LiMnAs (P4/nmm, No. 129), +1% biaxial strain in the (001) plane, other dimensions held | GGA-PBEsol | average nearest-neighbour interatomic distance 2.532 Å | shortest Mn–neighbor distance in the first coordination shell 2.483 Å | longest Mn bond length in the first coordination shell 2.483 Å
PbSe, freestanding sheet, -1% uniaxial strain in its plane, at right angles to a shortest lattice vector | GGA-PBEsol | average nearest-neighbour interatomic distance 2.797 Å | thickness between the outermost atoms 2.853 Å | shortest Se–neighbor distance in the first coordination shell 2.797 Å | longest Se bond length in the first coordination shell 3.053 Å | in-plane transverse strain 0.599 %
TiPtS2Se2, freestanding sheet | r²SCAN | average nearest-neighbour interatomic distance 2.408 Å | thickness between the outermost atoms 3.151 Å | unit-cell parameter a 3.550 Å | b-axis lattice constant 5.928 Å | mean distance between the titanium site and the 6 closest atoms 2.505 Å
Hf2ZrTiO8 (P-42m), +1.5% uniaxial strain along [100], other dimensions held | GGA-PBEsol | average nearest-neighbour interatomic distance 1.991 Å | shortest Ti–neighbor distance in the first coordination shell 1.864 Å | longest Ti bond length in the first coordination shell 1.864 Å
YH3O3 (P63/m), on the lattice of GdH3O3 | GGA-PBE | average nearest-neighbour interatomic distance 1.184 Å | mean distance between the yttrium site and the 15 closest atoms 2.601 Å
GeIn3SbSe7 (P3m1, No. 156), on the lattice of GeBi3SbSe7 | rev-vdW-DF2 | average nearest-neighbour interatomic distance 2.793 Å | mean distance between the indium site and the 6 closest atoms 2.867 Å
W2S3Se (P3m1, No. 156), +3% uniaxial strain along [11-20], other dimensions held | PBE+D3(BJ) | average nearest-neighbour interatomic distance 2.427 Å | shortest S–neighbor distance in the first coordination shell 2.404 Å | longest S bond length in the first coordination shell 2.432 Å
ScGaP2O8 (P-4, No. 81), +2% biaxial strain in the (001) plane, other dimensions held | GGA-PBEsol | average nearest-neighbour interatomic distance 1.599 Å | shortest Sc–neighbor distance in the first coordination shell 1.954 Å | longest Sc bond length in the first coordination shell 1.954 Å
Pb2Hg3SeTe4 (Imm2, No. 44), +1.2% shear strain between [001] and [100] | GGA-PBEsol | average nearest-neighbour interatomic distance 2.810 Å | shortest Te–neighbor distance in the first coordination shell 2.786 Å | longest Te bond length in the first coordination shell 3.373 Å
Nb4S3O5, freestanding sheet | GGA-PBEsol | average nearest-neighbour interatomic distance 2.140 Å | thickness between the outermost atoms 3.403 Å | unit-cell parameter a 6.211 Å | b-axis lattice constant 10.47 Å | mean first-shell distance ⟨R⟩ for the Nb site 2.063 Å
Ga3PAs2 (P3m1), on the lattice of Al3PAs2 | LDA | average nearest-neighbour interatomic distance 2.400 Å | mean distance between the gallium site and the 4 closest atoms 2.415 Å
CrSi (P213), +1.5% uniaxial strain along [111], other dimensions held | GGA-PBEsol | average nearest-neighbour interatomic distance 2.296 Å | shortest Si–neighbor distance in the first coordination shell 2.291 Å | longest Si bond length in the first coordination shell 2.848 Å
LaSc2AlN4 (P2/m), on the lattice of YSc2AlN4 | GGA-PBE | average nearest-neighbour interatomic distance 2.192 Å | mean distance between the lanthanum site and the 6 closest atoms 2.386 Å
Sb3O7F (Cmmm, No. 65), +2% biaxial strain in the (010) plane, other dimensions held | GGA-PBE | average nearest-neighbour interatomic distance 2.008 Å | shortest O–neighbor distance in the first coordination shell 1.955 Å | longest O bond length in the first coordination shell 2.136 Å
HfZrO4 (P-4m2), +4.5% shear strain between [001] and [110] | GGA-PBEsol | average nearest-neighbour interatomic distance 2.062 Å | shortest Zr–neighbor distance in the first coordination shell 2.068 Å | longest Zr bond length in the first coordination shell 2.072 Å
BiAlO3 (R3m), on the lattice of BiFeO3 | GGA-PBE | average nearest-neighbour interatomic distance 1.962 Å | mean distance between the aluminum site and the 6 closest atoms 2.047 Å
Bi2Te3, freestanding sheet, +1% biaxial strain in its plane | GGA-PBE | average nearest-neighbour interatomic distance 3.133 Å | thickness between the outermost atoms 7.493 Å | shortest Bi–neighbor distance in the first coordination shell 3.093 Å | longest Bi bond length in the first coordination shell 3.294 Å
PbSnO3 (I4/m), -3% biaxial strain in the (001) plane, other dimensions held | GGA-PBEsol | average nearest-neighbour interatomic distance 2.029 Å | shortest Sn–neighbor distance in the first coordination shell 1.950 Å | longest Sn bond length in the first coordination shell 2.214 Å
MnZn (Pm-3m), +2% biaxial strain in the (110) plane, other dimensions held | GGA-PBEsol | average nearest-neighbour interatomic distance 2.564 Å | shortest Zn–neighbor distance in the first coordination shell 2.564 Å | longest Zn bond length in the first coordination shell 2.597 Å
LaYAl2O6 (I-42m, No. 121), -4.5% uniaxial strain along [001], other dimensions held | GGA-PBEsol | average nearest-neighbour interatomic distance 1.950 Å | shortest Al–neighbor distance in the first coordination shell 1.802 Å | longest Al bond length in the first coordination shell 1.892 Å
3R-MoSe2 (R3m, No. 160), +1% biaxial strain in the (0001) plane, other dimensions held | rev-vdW-DF2 | average nearest-neighbour interatomic distance 2.547 Å | shortest Se–neighbor distance in the first coordination shell 2.547 Å | longest Se bond length in the first coordination shell 2.548 Å
AuCuO (Cmme, No. 67), on the lattice of InCuO | GGA-PBE | average nearest-neighbour interatomic distance 2.047 Å | mean distance between the gold site and the 2 closest atoms 2.346 Å
W2NbCrN4 (P3m1, No. 156), +2% biaxial strain in the (0001) plane, other dimensions held | r²SCAN | average nearest-neighbour interatomic distance 2.156 Å | shortest Cr–neighbor distance in the first coordination shell 2.088 Å | longest Cr bond length in the first coordination shell 2.132 Å
W3MoSe7Te (Cm, No. 8), +2.25% shear strain between [001] and [010] | rVV10 | average nearest-neighbour interatomic distance 2.582 Å | shortest Se–neighbor distance in the first coordination shell 2.562 Å | longest Se bond length in the first coordination shell 2.590 Å